1. Nb2V2Au3 (space group No. 156): PET-OMat-S (machine-learned potential) (remark: not the ground state; doubtful: the cell and its end members may not have kept one structure) enthalpy of mixing ΔH_mix from the P6/mmm end members Nb4Au3 and V4Au3 10.28 meV atom⁻¹
2. L12 MnPt3 (space group Pm-3m), +2% biaxial strain in the (111) plane: HSE12s electronic DOS in a window of about ±0.2 eV centered on the Fermi energy 0.449 states/eV per atom, spin polarization near the Fermi level -1.42 %, maximum spin magnetic moment on a single atom 4.494 μ_B, strain energy 14.18 meV atom⁻¹, mean in-plane normal stress in the tension-positive convention 7.129 GPa [experiment: unstrained MnPt3 (Cu3Au type, Pm-3m): ordered moment = 3.64 μB (for Mn)]
3. TaW6 (space group No. 166): EAM (force field) bulk modulus B 291 GPa
4. Al3Ga3P4As2 (space group No. 156): DFT-r2SCAN calculated band gap 1.50 eV